Calculated properties

* amorphous InGaZnO_x (In/Ga/Zn molar ratio 1/1/2), 18 Ga atoms, melt-quench model no. 1, without defects: HSE06 on r2SCAN geometries (remark: such values missed their lab check; a learned potential made the glass) average absolute nuclear quadrupole coupling constant C_Q of ⁷¹Ga across all sites 17.2 MHz, site-averaged magnitude of the ⁷¹Ga NMR quadrupolar coupling C_Q (15 sites with 4 O in the first coordination shell) 17.0 MHz, site-averaged magnitude of the ⁷¹Ga NMR quadrupolar coupling C_Q (3 sites with 5 O in the first coordination shell) 18.3 MHz
* aqueous [Fe(C2H4NO2)(H2O)4]⁺, octahedral, quintet, ligand bound by 1 amine N and 1 carboxyl O; ligand, in any protonation state: glycinate: B3LYP-D4/C-PCM with no outer waters length of the bond between Fe and the carboxyl O of the ligand 2.059 Å, iron–amine nitrogen bond length 2.198 Å, r_min(Fe–O_water) 2.172 Å, d_max(Fe–OH2) 2.197 Å
* gas-phase reaction SiH2Cl2 + HN(CH3)2 → SiH2ClN(CH3)2 + HCl: ωB97M-V//ωB97X-D3(BJ) (remark: this method missed its lab check on activation energies; the saddle lies below the separated products) activation enthalpy ΔH‡ at 298 K for the singlet pathway from isolated reactants 2.3 kJ/mol
* AlH2(CH3)(ads) → AlH2(ads) + CH3(ads) on RuAl(100) with Al termination: r2SCAN+rVV10//rev-vdW-DF2 (remark: this method puts whole depositions too far uphill) reaction energy for separately adsorbed reactants and products 0.77 eV
* m-hafnium oxide, chromium dopant on a hafnium site, charge +1, spin 1/2, about C1 symmetry, nucleus: Hf with 7 O at 2.02 to 2.25 Å, 3.1 Å from the atom with the most spin: r2SCAN on HSE06 geometries (remark: hardly checked against measurements for such a metal; the isotropic part lacks core polarization) ¹⁷⁷Hf Fermi contact hyperfine interaction 33.3 MHz, ¹⁷⁷Hf anisotropic hyperfine parameter b (A∥ = a + 2b) 1.79 MHz
* reaction Ru(cymene)(tmm)* + O* → Ru(tmm)* + cyclo[C(CH(CH3)2)CH(O)CHC(CH3)CHCH]* on Ru(0001), cymene: p-cymene, tmm: trimethylenemethane: optB88-vdW//rev-vdW-DF2 (remark: the same calculation in rev-vdW-DF2 missed its lab check; the path may rise further; only an estimate, as no saddle converged) activation energy relative to the separately adsorbed reactants 2.19 eV
* isolated system of one neutral iodine atom and one neutral iridium atom, lowest state found, E(AB) − E(A) − E(B): scalar-relativistic MP2 (remark: not checked against measurements) potential energy of interaction with the atoms 1.1 Å apart 210.9 eV
* low-density amorphous InGaZnO4 (5.24 g/cm³), In atom (neighbours O at 2.13, 2.13, 2.14, 2.15, 2.34 and 2.35 Å; nearest metal Zn at 2.97 Å; 4.88 Å from the defect) at an O vacancy (charge +1; the missing O was bonded to 2 Ga and 1 Zn; nearest metals Ga at 1.8 Å, Zn at 2.1 Å, Ga at 2.5 Å, In at 3.4 Å and In at 3.7 Å): r2SCAN meta-GGA (remark: a learned potential made the glass; this form is never the stable one in HSE06) site-projected s spin magnetisation (PAW sphere) 0.002 electrons, atomic p spin population (PAW sphere) 0.001 electrons, d component of the site-projected spin magnetisation (PAW sphere) 0.000 electrons
* titanium monosilicide (TiSi) (space group Pnma), interstitial fluorine (F_i) diffusion: r2SCAN meta-GGA (remark: not checked against measurements) migration barrier for 3D diffusion without ZPE correction 1.55 eV, migration energy for three-dimensional diffusion including zero-point energy 1.54 eV
* 2H-WSe2 (P63/mmc) with Nb on 2% of the W sites (3.2×10²⁰ cm⁻³), bulk layered crystal, periodic array of neutral dopants, at the undoped r2SCAN+rVV10 lattice, no spin-orbit coupling: r2SCAN on r2SCAN+rVV10 geometries (remark: not checked against measurements) valence-band shift ΔE_v relative to the undoped crystal, aligned at the host cores 0.040 eV, valence-band-edge spectral weight after doping 97 %, Nb character of the VBM 2.7 %, doping-induced conduction band edge shift (aligned at the host cores) 0.017 eV, unfolded weight at the conduction band edge E_c 99 %, fraction of the conduction band edge state on niobium 0.5 %
* gas-phase ion-pair formation e⁻ + SiPhCl2 → SiCl2⁻ + Ph⁺ + e⁻: r2SCAN-D4//ωB97X-D3(BJ) (remark: not checked against measurements) reaction threshold energy from thermochemistry at 0 K 9.44 eV
* gas-phase dipolar dissociation e⁻ + LaCl3(PH3) → LaCl3⁻ + PH3⁺ + e⁻: CCSD(T)//ωB97X-D3(BJ) (remark: not checked against measurements) reaction threshold energy from thermochemistry at 0 K 8.98 eV
* H-covered Ge(001)-2×1, strained by −3.0% in its plane, reaction H* + H* → H2(g) (recombinative desorption; both atoms leave one Ge atom) with both atoms from the first of two neighbouring top atoms that aren't dimerised (GeH-H and GeH-H), 2.41 nm² cell: HSE06-D3(BJ)//r2SCAN+rVV10 (remark: not checked against measurements; includes a rearrangement after desorption) energy cost of desorbing the gaseous product from the surface -0.13 eV
* gas-phase dissociation HfCp(NMe2)2⁻ → Hf(NMe2)2⁻ + Cp: ωB97M-V//ωB97X-D3(BJ) (remark: not checked against measurements; more diffuse functions might bind the anion more; the ion is at best metastable) dissociation energy at 0 K 4.24 eV
* the gas-phase dissociative ionization e⁻ + NbF2Cl3 → NbF2Cl2⁺ + Cl + 2 e⁻: ωB97M-V//ωB97X-D3(BJ) (remark: not checked against measurements) reaction threshold energy from thermochemistry at 0 K 11.26 eV
* bixbyite indium oxide, calcium dopant on an indium site, charge 0, spin 1/2, on the In site with 6 O at a mean 2.18 Å, about C1 symmetry, nucleus: O with 2 In at 2.16 to 2.23 Å and 1 Ca at 2.42 Å, with the most spin: DD-PBE0 on HSE06 geometries (remark: a lower, rearranged state exists) isotropic hyperfine parameter a for ¹⁷O -38.1 MHz, anisotropic ¹⁷O hyperfine coupling constant b (A∥ = a + 2b) -115 MHz, ¹⁷O nuclear quadrupole coupling e²Qq/h -13.5 MHz, Voronoi spin population of the atom 0.766 electrons
* C interstitial within a freestanding 2H-WSe2 monolayer: HSE06 hybrid DFT (remark: the same atoms are lower as another defect; not checked against measurements) formation energy when neutral (from graphite) 3.82 eV
* β-Si3N4(0001) substrate with reactive-site densities of 6.0 NH2/nm² and 6.0 NH/nm², reaction N-SiH2Cl* + N2H4 → N-SiH2(NHNH2)* + HCl (co-reactant's ligand exchange; following N-H* + SiH2Cl2 → N-SiH2Cl* + HCl; the grafted Si is bonded to one NH of the surface), 1.50 nm² supercell: r2SCAN+rVV10 ZPE shift of the forward reaction barrier, from the adsorbed state 0.04 eV, ZPE correction to the apparent activation barrier, measured from the separated reactants 0.10 eV, change in the pre-reaction adsorption energy on including ZPE 0.06 eV
* bare Mo(110), ordered monolayer of the phosphonic acid C6H7O3P (R-PO(OH)2 → RPO3* + H2, R = phenyl), 4.77 molecules per nm², 2 per cell: rev-vdW-DF2 (remark: this kind of calculation missed its lab check; such changes were mostly too negative) change in work function after coating (Δφ) -2.14 eV
* atomic H adsorbed on Si-terminated C54-TiSi2(111) precovered with 4.4 CH3CH(CH3)O per nm², supercell area of 1.36 nm²: rev-vdW-DF2 (remark: the surface itself rearranges; the layer has a lower arrangement that the search missed; the search may have missed a lower arrangement of the layer) closest H(ads)–Si(surf) contact 1.63 Å, closest H(ads)–Ti(surf) contact 1.90 Å
* Al2O3(0001) (α phase, clean surface), surface O atom (bonded to 3 Al, and to Al of the adsorbate; level with the adsorbate-free surface's top heavy atom; one of 3 alike) beside reacted AlEt3 (split into C2H5Al (on O) and 2 × C2H5 (on Al)), surface concentration Γ = 0.73 nm⁻²: HSE06 ΔSCF on r2SCAN+rVV10 geometries (remark: its lab check passed, but had no case like this; other products may be lower) O 1s XPS binding energy referred to the vacuum level of the surface before adsorption and calibrated to a single measured peak 535.96 eV, ΔBE(O 1s) vs. the substrate peak 0.72 eV
* [TiO(H2P2O7)(H2O)3] in water, distorted octahedral, singlet, ligand bound by 2 phosphoryl O, protonated at phosphoryl O ×2; ligand, in any protonation state: pyrophosphate: ωB97M-V/SMD//B3LYP-D4 with no outer waters IAO charge on Ti 1.40 e, q_IAO(H2P2O7 ligand) -1.36 e, IAO charge on the oxo ligand -0.61 e, average net charge per water ligand from IAO population analysis 0.19 e, IAO partial charge of the most positively charged hydrogen atom 0.451 e
* gas-phase dissociative electron attachment e⁻ + HfEtCl3 → HfEtCl2 + Cl⁻: B2GP-PLYP-D3(BJ)//ωB97X-D3(BJ) (remark: not checked against measurements) reaction threshold energy from thermochemistry at 0 K 1.98 eV
* amorphous InGaZnO_x (In/Ga/Zn molar ratio 3/2/1), In atom (bonded to 5 O; 3.83 Å from the defect) at an O vacancy (charge +2; the missing O was bonded to 3 In and 1 Ga; nearest metals Ga at 2.1 Å, In at 2.3 Å, In at 2.4 Å, In at 2.8 Å and Zn at 2.9 Å): LAK on r2SCAN geometries (remark: such values missed their lab check, which had only other elements; a learned potential made the glass; includes a lasting rearrangement of the glass) nuclear quadrupole interaction constant C_Q(¹¹⁵In) -193 MHz
* β-molybdenum monoboride, orientation-averaged, single crystal, diffuse surface scattering (p = 0): r2SCAN + a Boltzmann size-effect model (remark: not checked against measurements; its bulk resistivity comes from a calculation that missed its lab check) 295 K resistivity of a 5 nm-thick film 20.6 micro-ohm cm, 295 K resistivity of a 10 nm-thick film 16.7 micro-ohm cm, 295 K resistivity of a 20 nm-thick film 14.8 micro-ohm cm, 295 K resistivity of a 50 nm-thick film 13.6 micro-ohm cm
* a-SiO2 with a surface OH coverage of 4.1 per nm², RuO4 adsorbed on a full inhibitor layer of butyltrihydroxysilane (bound by Si(nBu)(OH)3 + H* → SiC4H11O2* + H2O; 2.8 per nm²), surface cell area 1.45 nm²: rev-vdW-DF2//r2SCAN+rVV10 (remark: not checked against measurements; one patch of a glass that a learned potential made; the slab has a lower form) adsorption energy of the intact molecule, negative when bound -0.32 eV
* gas-phase dissociative electron attachment e⁻ + RuCpCl(CO) → RuCpCl⁻ + CO: ωB97M-V//ωB97X-D3(BJ) (remark: not checked against measurements; far from the other functionals; a ground state's spin is unsure) reaction threshold energy from thermochemistry at 0 K 0.47 eV
* In-substituted wurtzite AlN (33.3% cation-site substitution), (0001) film, equibiaxial strain +3%, one SQS realization, cell contents Al32In16N48: r2SCAN+rVV10 (remark: not checked against measurements) lattice parameter a 3.339 Å, c-axis lattice constant 5.121 Å
* gas-phase reaction Al(N(CH3)2)2(MeCp) → AlH(N(CH3)2)2 + cyclo[C(CH2)CHCHCHCH]: r2SCAN-D4//PBE0-D3(BJ) (remark: the same calculation in ωB97M-V missed its lab check on main-group barriers; a bond opens before this saddle, over an unknown barrier) ΔH‡_298 (single step) 189.1 kJ/mol
* one Rh atom on free-standing graphene with a single C vacancy under 4% biaxial tensile strain: r2SCAN+rVV10 (remark: not checked against measurements; leaving the opening costs more) through-sheet diffusion barrier from where the atom lands 2.01 eV
* the asymmetric 82° grain boundary (2 -1 -3)/(-3 1 -16) in Os2Al3-type Ru2Al3: r2SCAN + Landauer transport (remark: this method missed its lab check on pure metals' clean boundaries; a form of nearly equal energy has another resistance) area-normalized resistance 3.70 fΩ m², mean electron reflectivity seen from the (2 -1 -3) grain 66.1 %, mean electron reflectivity seen from the (-3 1 -16) grain 58.2 %, Landauer conductance per unit area 0.1680 ×10¹⁵ S/m²
* gas-phase reaction Si(OCH3)3(CH2CH2CH3) + SiF(OSiH3)3 → SiF(OCH3)2(CH2CH2CH3) + Si(OCH3)(OSiH3)3, second reactant: a molecular model of a fluoride; surface modeled: silica: transition-state theory with Eckart tunneling on ωB97M-V//ωB97X-D3(BJ) (remark: not checked against measurements; part of the path wasn't followed, so the barrier may be higher) log10 of the high-pressure-limit rate constant (cm³ molecule⁻¹ s⁻¹) at 100 °C -26.2, log10 of the high-pressure-limit rate constant (cm³ molecule⁻¹ s⁻¹) at 200 °C -24.4, log10 of the high-pressure-limit rate constant (cm³ molecule⁻¹ s⁻¹) at 300 °C -23.2, log10 of the high-pressure-limit rate constant (cm³ molecule⁻¹ s⁻¹) at 400 °C -22.3